## C3PbSi3Sn [P3m1, #156], ultrathin sheet, 2 layers
PW91 results
remark: doubtful: the k-mesh, or the interpolation on it, may be too coarse
DOS within ~0.2 eV of E_F: 0.211 states/eV per atom